DFT results

At the r2SCAN ΔSCF on HSE06 geometries level, a Si atom (bonded to 1 H at 1.46 Å and 3 O at 1.62 to 1.64 Å; bonded to the added H; 1.9 Å into the amorphous SiO2 from the interface) at a regular Si-Si bond with added H (charge 0; spin moment 1 μB; 0.5 Å into the Si from the interface) in a stack of SiO$_{2}$/Si(001) (model 3) (remark: atoms' shifts narrowly missed their lab check; one small model of the interface; the mean of any spin-split line; the passivant doesn't stay bonded at the defect; the named bond stays whole, and another breaks; the frozen core made Si's shifts 12% too large in test molecules) shows a defect-induced shift in the Si 2p binding energy of the same atom of 0.18 eV. At the r2SCAN ΔSCF level, the boron-arsenic pair (B$_{\mathrm{Si}}$–As$_{\mathrm{Si}}$) in diamond cubic elemental silicon (charge 0, atom: Si with 3 Si at 2.36 to 2.37 Å and 1 As at 2.44 Å, 2.4 Å from the defect) (remark: such values missed their lab check; one k-point can split like atoms by about 0.3 eV; the frozen core may make Si's shifts 10 to 20% too large) shows a Si 2p binding energy shift with respect to the pristine bulk of 0.46 eV, a Si 2p BE shift due to initial-state effects, relative to the perfect lattice of 0.50 eV and a final-state contribution to the Si 2p core-level shift relative to the perfect crystal of -0.04 eV. At the HSE06 ΔSCF level, a Si atom (bonded to 4 C at 1.88 to 1.89 Å; 7.2 Å into the 3C-SiC from the interface) in a stack of SiO2 on 3C-SiC(001) (remark: atoms' shifts narrowly missed their lab check; one small model of the interface; the frozen core made Si's shifts 12% too large in test molecules) shows a core-level Si 2p binding-energy shift (relative to the mean line inside the 3C-SiC) of 0.00 eV.